tetragonal TbRu2P2 (space group I4/mmm)
functional: r2SCAN meta-GGA
volume-normalised absorption cross-section of a small spherical particle in water over 400–700 nm: 16 μm²/μm³
volume-normalised absorption cross-section of a small spherical particle in water over 700–1350 nm: 5.9 μm²/μm³

monoclinic AuGeSb (space group C2)
functional: r²SCAN+rVV10
volume-normalised absorption cross-section of a small spherical particle in water over 400–700 nm: 7.7 μm²/μm³
volume-normalised absorption cross-section of a small spherical particle in water over 700–1350 nm: 1.7 μm²/μm³

monoclinic Ir3Te4Se2 (space group C2/m)
functional: r2SCAN meta-GGA
volume-normalised absorption cross-section of a small spherical particle in water over 400–700 nm: 8.6 μm²/μm³
volume-normalised absorption cross-section of a small spherical particle in water over 700–1350 nm: 3.6 μm²/μm³

tetragonal MgNbPd6 (space group P4/mmm)
functional: r2SCAN meta-GGA
volume-normalised absorption cross-section of a small spherical particle in water over 400–700 nm: 9.4 μm²/μm³
volume-normalised absorption cross-section of a small spherical particle in water over 700–1350 nm: 2.6 μm²/μm³

tetragonal SrRhCuAs2 (space group I-4m2)
functional: r2SCAN meta-GGA
volume-normalised absorption cross-section of a small spherical particle in water over 400–700 nm: 26 μm²/μm³
volume-normalised absorption cross-section of a small spherical particle in water over 700–1350 nm: 7.8 μm²/μm³

trigonal BiPtSe (space group P3m1)
functional: r2SCAN meta-GGA
volume-normalised absorption cross-section of a small spherical particle in water over 400–700 nm: 14 μm²/μm³
volume-normalised absorption cross-section of a small spherical particle in water over 700–1350 nm: 5.9 μm²/μm³

tetragonal Sr2Au4Ge3As (space group P-4m2)
functional: r2SCAN meta-GGA
volume-normalised absorption cross-section of a small spherical particle in water over 400–700 nm: 22 μm²/μm³
volume-normalised absorption cross-section of a small spherical particle in water over 700–1350 nm: 6.2 μm²/μm³

orthorhombic Pt2Cu2Au (space group Cmmm)
functional: r2SCAN meta-GGA
volume-normalised absorption cross-section of a small spherical particle in water over 400–700 nm: 17 μm²/μm³
volume-normalised absorption cross-section of a small spherical particle in water over 700–1350 nm: 3.3 μm²/μm³

tetragonal Sc3AgAl2 (space group P4/mmm)
functional: r2SCAN meta-GGA
volume-normalised absorption cross-section of a small spherical particle in water over 400–700 nm: 19 μm²/μm³
volume-normalised absorption cross-section of a small spherical particle in water over 700–1350 nm: 4.7 μm²/μm³

tetragonal DyNiSb2 (space group P4/nmm)
functional: r2SCAN meta-GGA
volume-normalised absorption cross-section of a small spherical particle in water over 400–700 nm: 18 μm²/μm³
volume-normalised absorption cross-section of a small spherical particle in water over 700–1350 nm: 6.1 μm²/μm³

hexagonal LaMg2Ga6 (space group P6/mmm)
functional: r2SCAN meta-GGA
volume-normalised absorption cross-section of a small spherical particle in water over 400–700 nm: 11 μm²/μm³
volume-normalised absorption cross-section of a small spherical particle in water over 700–1350 nm: 5.0 μm²/μm³

orthorhombic Sr2PtP3 (space group Fmmm)
functional: r2SCAN meta-GGA
volume-normalised absorption cross-section of a small spherical particle in water over 400–700 nm: 13 μm²/μm³
volume-normalised absorption cross-section of a small spherical particle in water over 700–1350 nm: 6.5 μm²/μm³

LaIn2Al (space group P4/mmm)
functional: r2SCAN meta-GGA
volume-normalised absorption cross-section of a small spherical particle in water over 400–700 nm: 14 μm²/μm³
volume-normalised absorption cross-section of a small spherical particle in water over 700–1350 nm: 3.3 μm²/μm³

La3Al (space group Pm-3m)
functional: r2SCAN meta-GGA
volume-normalised absorption cross-section of a small spherical particle in water over 400–700 nm: 14 μm²/μm³
volume-normalised absorption cross-section of a small spherical particle in water over 700–1350 nm: 3.6 μm²/μm³

orthorhombic La2PdAg (space group Amm2)
functional: r2SCAN meta-GGA
volume-normalised absorption cross-section of a small spherical particle in water over 400–700 nm: 23 μm²/μm³
volume-normalised absorption cross-section of a small spherical particle in water over 700–1350 nm: 7.5 μm²/μm³

monoclinic Sc8Co2Ru (space group C2/m)
functional: r2SCAN meta-GGA
volume-normalised absorption cross-section of a small spherical particle in water over 400–700 nm: 12 μm²/μm³
volume-normalised absorption cross-section of a small spherical particle in water over 700–1350 nm: 5.3 μm²/μm³